First-principles data

Ir4As4Te3Se (R3) | PBEsol | polycrystalline P-wave velocity: 5.123 km/s | aggregate shear-wave velocity VS: 2.963 km/s | Debye temperature (elastic): 366.5 K
GaAgSr2 (Fm-3m) | MACE-MPA-0 (machine-learned potential) | polycrystalline P-wave velocity: 3.316 km/s | aggregate shear-wave velocity VS: 1.973 km/s | Debye temperature (elastic): 206.8 K
MgPt4Ba (F-43m) | PET-OMat-S (machine-learned potential) | polycrystalline P-wave velocity: 3.279 km/s | aggregate shear-wave velocity VS: 1.089 km/s | Debye temperature (elastic): 136.2 K
Al2AgTi (Fm-3m) | PET-OMat-S (machine-learned potential) | polycrystalline P-wave velocity: 5.093 km/s | aggregate shear-wave velocity VS: 2.369 km/s | Debye temperature (elastic): 312.8 K
HfVB4 (Pmmm), 1 + 1 superlattice | PBEsol | polycrystalline P-wave velocity: 8.243 km/s | aggregate shear-wave velocity VS: 5.226 km/s | Debye temperature (elastic): 829.8 K
NbOsAs (F-43m) | MACE-MPA-0 (machine-learned potential) | polycrystalline P-wave velocity: 4.980 km/s | aggregate shear-wave velocity VS: 2.031 km/s | Debye temperature (elastic): 260.1 K
HgK2Se (Fm-3m) | SevenNet-0 (machine-learned potential) | polycrystalline P-wave velocity: 2.445 km/s | aggregate shear-wave velocity VS: 1.126 km/s | Debye temperature (elastic): 118.1 K
CoMnCr4Se8 (F-43m) | MACE-MPA-0 (machine-learned potential) (remark: not the ground state) | polycrystalline P-wave velocity: 4.188 km/s | aggregate shear-wave velocity VS: 2.049 km/s | Debye temperature (elastic): 248.8 K
GaAlIn3BAs6 (Cm) | PBEsol | polycrystalline P-wave velocity: 4.561 km/s | aggregate shear-wave velocity VS: 2.511 km/s | Debye temperature (elastic): 290.9 K
FeRuZrGe (F-43m) | PBEsol | polycrystalline P-wave velocity: 6.033 km/s | aggregate shear-wave velocity VS: 3.180 km/s | Debye temperature (elastic): 437.9 K
Mo3TiCN (Imm2) | PBEsol | polycrystalline P-wave velocity: 7.481 km/s | aggregate shear-wave velocity VS: 4.253 km/s | Debye temperature (elastic): 616.5 K
In3AlS6 (Cm) | PBEsol | polycrystalline P-wave velocity: 3.358 km/s | aggregate shear-wave velocity VS: 1.899 km/s | Debye temperature (elastic): 206.3 K